reaction Mo(CH2CHCH2)Cp(CO)2* → Mo(cyclo[CCHCHCHCH])(CH2CHCH2)(CO)2* + H* on Mo(110) precovered with 11.4 O per nm², supercell area of 1.75 nm² by rev-vdW-DF2 (remark: this method missed its lab check on clean surfaces' barriers; the layer has a lower arrangement that the search missed; the layer rearranges into a higher form than its reference, and a lower one may exist; it binds differently on the clean surface) => energy of the transition state less that on the clean surface, both relative to the gas 4.53 eV
reaction Ru(C2H5)Cp(CO)2* → RuCp(CO)2* + C2H5* on Ru(10-15) precovered with 8.9 NH per nm², supercell area of 1.69 nm² by rev-vdW-DF2 (remark: this method missed its lab check on clean surfaces' barriers; it binds differently on the clean surface) => energy of the transition state less that on the clean surface, both relative to the gas 2.43 eV
HCOOH* → CHOH* + O* on EtCp-precovered Ir(111) (1.2 EtCp/nm²), supercell area of 1.61 nm² by rev-vdW-DF2 (remark: this method missed its lab check on clean surfaces' barriers; the clean surface's cell may differ in width) => energy of the transition state less that on the clean surface, both relative to the gas -0.07 eV